{"formula": "Ga3Al2N4P", "sg": "Cm, No. 8", "case": "neutral phosphorus on the gallium site (site 3 of 3), pure-element reservoirs, 30-atom supercell", "xc": "PET-OMat-S (machine-learned potential)", "formation energy [eV]": 2.4}
{"formula": "Na2LiCoH6", "sg": "P-3m1, No. 164", "case": "neutral lithium on the cobalt site, pure-element reservoirs, 60-atom supercell", "xc": "PBEsol", "formation energy [eV]": 4.8}
{"formula": "MgPd14In", "sg": "P4/mmm", "case": "neutral Pd vacancy (site 4 of 5), 32-atom cell, from the pure elements", "xc": "r2SCAN+SOC", "remark": "doubtful: it includes the strain energy of another functional's geometry", "formation energy [eV]": 1.1}
{"formula": "Rb2KAg3Sb2", "sg": "R-3m, No. 166", "case": "neutral potassium on the rubidium site, pure-element reservoirs, 32-atom supercell", "xc": "LAK", "remark": "doubtful: it includes the strain energy of another functional's geometry", "formation energy [eV]": -0.1}
{"formula": "MgZrRhCu", "sg": "F-43m", "case": "neutral Cu-on-Mg antisite, 32-atom cell, from the pure elements", "xc": "PET-OMat-S (machine-learned potential)", "formation energy [eV]": 0.7}
{"formula": "Ni3Sb", "sg": "Pm-3n", "case": "neutral O interstitial, 32-atom cell, Sb-rich", "xc": "PBEsol", "formation energy [eV]": -0.2}
{"formula": "Hf2Ti2GeSi7", "sg": "C2", "case": "neutral Si vacancy (next to 3 Hf, 5 Si and 2 Ti), 24-atom cell, from the pure elements", "xc": "vdW-DF3-opt1", "remark": "doubtful: it includes the strain energy of another functional's geometry", "formation energy [eV]": 2.5}
{"formula": "ScPt2Zn2Ga2", "sg": "R-3m, No. 166", "case": "neutral gallium on the platinum site, pure-element reservoirs, 28-atom supercell", "xc": "r2SCAN", "formation energy [eV]": 1.4}
{"formula": "Cd2Hg3STe4", "sg": "Cm, No. 8", "case": "neutral mercury-site vacancy (site 1 of 3), pure-element reservoirs, 30-atom supercell", "xc": "PBEsol", "formation energy [eV]": 1.4}
{"formula": "Ba3Ti2SnO9", "sg": "Cmm2, No. 35", "case": "neutral tin on the titanium site, pure-element reservoirs, 30-atom supercell", "xc": "SOGGA", "remark": "doubtful: it includes the strain energy of another functional's geometry", "formation energy [eV]": 4.4}
{"formula": "Rb2NaLiTe2", "sg": "P-4m2, No. 115", "case": "neutral tellurium-site vacancy, pure-element reservoirs, 24-atom supercell", "xc": "SevenNet-l3i5 (machine-learned potential)", "formation energy [eV]": 2.0}
{"formula": "Ti5Si3", "sg": "I4/mcm, No. 140", "case": "neutral carbon interstitial, Si-rich environment, 32 atoms per supercell", "xc": "HSE06", "remark": "doubtful: it includes the strain energy of another functional's geometry", "formation energy [eV]": 0.0}